* conversion of adsorbed CHCHC and adsorbed oxygen into adsorbed CCHC and adsorbed OH on Ru(0001): RPBE//rev-vdW-DF2 (remark: not checked against measurements) reaction energy (each species adsorbed separately) 0.81 eV